First-principles data

Calculations on monoclinic In6Ga2Te3Se3S2 (Cm) with rev-vdW-DF2 yield a density of 5.202 g/cm³, a mean distance to the nearest neighbour of 2.637 Å, a lattice constant a of 33.91 Å, a lattice constant b of 4.075 Å, a lattice constant c of 7.012 Å and a β of the conventional cell of 94.96 °. Calculations on Lu3NiGa2In3 (P-62m) with DFT (r2SCAN) yield a density of 9.605 g/cm³, a mean distance to the nearest neighbour of 2.782 Å, a lattice constant a of 7.077 Å, a lattice constant c of 4.254 Å and a mean distance from In to its 12 nearest neighbours of 3.052 Å. Calculations on triclinic Co2NiPd2Pt5Cu6 (P1) with DFT (r2SCAN) yield a density of 13.75 g/cm³, a mean distance to the nearest neighbour of 2.530 Å, a lattice constant a of 4.658 Å, a lattice constant b of 5.416 Å, a lattice constant c of 9.149 Å and a mean distance from Ni to its 12 nearest neighbours of 2.659 Å. Calculations on Au3Al3SeS5 (Cm) with hybrid DFT (HSE06) yield a density of 6.300 g/cm³, a mean distance to the nearest neighbour of 2.333 Å, a lattice constant a of 6.207 Å, a lattice constant b of 10.75 Å, a lattice constant c of 7.489 Å and a β of the conventional cell of 106.1 °. Calculations on triclinic MoCo3Si3Ge (P1) with DFT (r2SCAN) yield a density of 7.349 g/cm³, a mean distance to the nearest neighbour of 2.320 Å, a lattice constant a of 4.570 Å, a lattice constant b of 4.607 Å, a lattice constant c of 4.612 Å and a mean distance from Si to its 13 nearest neighbours of 2.641 Å. Calculations on Ge4Ga4Bi4SeS3 (P3m1) with HSE06+D3 yield a density of 5.920 g/cm³, a mean distance to the nearest neighbour of 2.492 Å, a lattice constant a of 7.961 Å, a lattice constant c of 8.078 Å, a mean distance from Se to its 3 nearest neighbours of 2.555 Å and a mean distance from S to its 3 nearest neighbours of 2.445 Å. Calculations on Ca3EuP2Br2 (Pm) with DFT-PBEsol yield a density of 3.884 g/cm³, a mean distance to the nearest neighbour of 2.892 Å, a lattice constant a of 7.253 Å, a lattice constant b of 4.186 Å, a lattice constant c of 7.365 Å and a β of the conventional cell of 109.2 °. Calculations on hexagonal Hf2NbB6 (P6/mmm) with DFT (r2SCAN) yield a density of 9.861 g/cm³, a mean distance to the nearest neighbour of 2.026 Å, a lattice constant a of 5.405 Å, a lattice constant c of 3.426 Å and a mean distance from Hf to its 12 nearest neighbours of 2.488 Å. Calculations on orthorhombic HfZr2Ni3Ga3 (Amm2) with DFT (r2SCAN) yield a density of 8.947 g/cm³, a mean distance to the nearest neighbour of 2.560 Å, a lattice constant a of 3.418 Å, a lattice constant b of 11.82 Å, a lattice constant c of 6.855 Å and a mean distance from Hf to its 11 nearest neighbours of 2.822 Å. Calculations on triclinic CaLa2RhS4O2 (P-1) with DFT (r2SCAN) yield a density of 4.885 g/cm³, a mean distance to the nearest neighbour of 2.285 Å, a lattice constant a of 5.907 Å, a lattice constant b of 6.438 Å, a lattice constant c of 6.618 Å and a mean distance from O to its nearest neighbour of 2.091 Å. With hybrid DFT (HSE06), we obtain for orthorhombic Sr2GeS4 (Fddd) a density of 3.192 g/cm³, a mean distance to the nearest neighbour of 2.433 Å, a lattice constant a of 7.818 Å, a lattice constant b of 12.55 Å, a lattice constant c of 15.96 Å and a mean distance from Sr to its 6 nearest neighbours of 3.017 Å. In the lab, Sr2GeS4 (monoclinic, P21/m) shows a density of 3.51 g/cm³. Calculations on monoclinic ordered ScSi1.5Ge1.5 (C2/m) with DFT (r2SCAN) yield a density of 4.633 g/cm³, a mean distance to the nearest neighbour of 2.513 Å, a lattice constant a of 19.66 Å, a lattice constant b of 3.796 Å, a lattice constant c of 7.531 Å and a β of the conventional cell of 90.02 °. Calculations on rhombohedral Cs2K2ZnBi2 (R-3m) with DFT-PBEsol yield a density of 4.110 g/cm³, a mean distance to the nearest neighbour of 3.193 Å, a lattice constant a of 6.326 Å, a lattice constant c of 28.93 Å and a mean distance from Bi to its nearest neighbour of 2.557 Å. Calculations on rhombohedral Sr3CaHf4Sb8 (R-3m) with DFT (r2SCAN) yield a density of 6.984 g/cm³, a mean distance to the nearest neighbour of 3.018 Å, a lattice constant a of 8.535 Å, a lattice constant c of 22.51 Å, a mean distance from Ca to its 6 nearest neighbours of 3.243 Å and a mean distance from Sr to its 6 nearest neighbours of 3.275 Å. With DFT (r2SCAN), we obtain for Sc8Si4TeSe3 (R-3m) a density of 4.075 g/cm³, a mean distance to the nearest neighbour of 2.722 Å, a lattice constant a of 7.780 Å, a lattice constant c of 19.51 Å, a mean distance from Te to its 6 nearest neighbours of 2.891 Å and a mean distance from Se to its 6 nearest neighbours of 2.833 Å. Calculations on Mn4Pt2CuAg (C222) with DFT (r2SCAN) (remark: not the ground state) yield a density of 10.84 g/cm³, a mean distance to the nearest neighbour of 2.687 Å, a lattice constant a of 5.441 Å, a lattice constant b of 8.068 Å, a lattice constant c of 5.455 Å and a mean distance from Cu to its 12 nearest neighbours of 2.756 Å. Calculations on monoclinic HfZrTaTiO8 (P2) with DFT (r2SCAN) yield a density of 6.464 g/cm³, a mean distance to the nearest neighbour of 2.006 Å, a lattice constant a of 5.607 Å, a lattice constant b of 5.603 Å, a lattice constant c of 5.836 Å and a β of the conventional cell of 118.6 °. Calculations on monoclinic Lu2AlGaC2 (Pm) with DFT (r2SCAN) yield a density of 8.614 g/cm³, a mean distance to the nearest neighbour of 2.167 Å and a mean distance from Al to its 2 nearest neighbours of 2.038 Å. Calculations on W6CoRh5 (P1) with DFT (r2SCAN) yield a density of 16.16 g/cm³, a mean distance to the nearest neighbour of 2.661 Å, a lattice constant a of 5.183 Å, a lattice constant b of 5.509 Å, a lattice constant c of 7.004 Å and a mean distance from Co to its 12 nearest neighbours of 2.709 Å. Calculations on Sc6Fe3Zn3BC2 (C2/m) with DFT (r2SCAN) yield a density of 4.835 g/cm³, a mean distance to the nearest neighbour of 2.217 Å, a lattice constant a of 9.755 Å, a lattice constant b of 6.473 Å, a lattice constant c of 7.434 Å and a β of the conventional cell of 102.1 °. With DFT (r2SCAN), we obtain for trigonal Pt4Ag2Se3S3 (P3m1) a density of 9.310 g/cm³, a mean distance to the nearest neighbour of 2.457 Å, a lattice constant a of 7.257 Å, a lattice constant c of 5.198 Å, a mean distance from Se to its 3 nearest neighbours of 2.468 Å and a mean distance from S to its 3 nearest neighbours of 2.383 Å. Calculations on monoclinic ordered GeTe0.5S1.5 (C2) with DFT-PBEsol yield a density of 3.893 g/cm³, a mean distance to the nearest neighbour of 2.301 Å, a lattice constant a of 10.73 Å, a lattice constant b of 5.648 Å, a lattice constant c of 5.962 Å and a β of the conventional cell of 119.4 °. With DFT (r2SCAN), we obtain for orthorhombic Pd5Au3 (Cmmm) a density of 14.70 g/cm³, a mean distance to the nearest neighbour of 2.804 Å, a lattice constant a of 7.974 Å, a lattice constant b of 8.026 Å, a lattice constant c of 3.963 Å and a mean distance from Au to its 12 nearest neighbours of 2.823 Å. With DFT (r2SCAN), we obtain for TiVO4 (I-4m2) a density of 4.061 g/cm³, a mean distance to the nearest neighbour of 1.917 Å, a mean distance from Ti to its 6 nearest neighbours of 1.951 Å and a mean distance from V to its 6 nearest neighbours of 1.921 Å. With DFT (r2SCAN), we obtain for Zr2Nb2Ru (R3m) a density of 8.465 g/cm³, a mean distance to the nearest neighbour of 2.791 Å, a lattice constant a of 4.693 Å, a lattice constant c of 14.48 Å, a mean distance from Zr to its 4 nearest neighbours of 2.859 Å and a mean distance from Nb to its 4 nearest neighbours of 2.805 Å. Calculations on hexagonal WS2O (P6/mmm) with DFT (r2SCAN) yield a density of 4.819 g/cm³, a mean distance to the nearest neighbour of 2.123 Å, a lattice constant a of 9.127 Å, a lattice constant c of 3.782 Å, a mean distance from O to its 2 nearest neighbours of 1.891 Å and a mean distance from S to its 2 nearest neighbours of 2.355 Å. Calculations on Nb2CoIr (Pmn21) with DFT (r2SCAN) yield a density of 11.84 g/cm³, a mean distance to the nearest neighbour of 2.573 Å, a lattice constant a of 4.316 Å, a lattice constant b of 5.341 Å, a lattice constant c of 5.316 Å and a mean distance from Co to its 11 nearest neighbours of 2.734 Å. With DFT (r2SCAN), we obtain for monoclinic Sc2Pd4Zn3 (C2/m) a density of 8.436 g/cm³, a mean distance to the nearest neighbour of 2.668 Å, a lattice constant a of 8.408 Å, a lattice constant b of 4.106 Å, a lattice constant c of 8.332 Å and a β of the conventional cell of 103.1 °. With DFT-PBEsol, we obtain for orthorhombic Fe5Co4Si3 (Imm2) a density of 7.795 g/cm³, a mean distance to the nearest neighbour of 2.393 Å, a lattice constant a of 3.919 Å, a lattice constant b of 11.76 Å, a lattice constant c of 5.541 Å and a mean distance from Fe to its 8 nearest neighbours of 2.398 Å. With DFT-PBEsol, we obtain for hexagonal Li3Ba3SbBi2 (P-62m) a density of 5.554 g/cm³, a mean distance to the nearest neighbour of 3.260 Å, a lattice constant a of 8.206 Å, a lattice constant c of 4.986 Å and a mean distance from Li to its 12 nearest neighbours of 3.541 Å. With DFT (r2SCAN), we obtain for triclinic SrTl2AsP (P1) a density of 6.878 g/cm³, a mean distance to the nearest neighbour of 2.808 Å, a lattice constant a of 7.453 Å, a lattice constant b of 7.453 Å, a lattice constant c of 9.402 Å and a mean distance from As to its 3 nearest neighbours of 2.788 Å. Calculations on cubic ordered V3As0.25P0.75 (Fm-3) with DFT (r2SCAN) yield a density of 6.510 g/cm³, a mean distance to the nearest neighbour of 2.368 Å, a lattice constant a of 9.264 Å, a mean distance from P to its 12 nearest neighbours of 2.579 Å and a mean distance from As to its 12 nearest neighbours of 2.620 Å.